Computed values

Task: estimate the ωB97M-V//r²SCAN+rVV10 result for the ligand transfer O* + Htfac → O-H* + tfac* (tfac = trifluoroacetylacetonate), which hands tfac to a top Ti atom (originally bonded to 5 O) on bare rutile-phase TiO₂(110) slab (1.15 nm² cell) (remark: not checked against measurements; sensitive to the slab's thickness; the barrier may be largely the molecule's release from another site).
Answer: forward activation barrier starting from the adsorbed reactant 0.24 eV, transition-state energy relative to the separated reactants -1.35 eV, reverse barrier 0.98 eV and overall activation energy, taken as the largest climb from any state to a later one 0.24 eV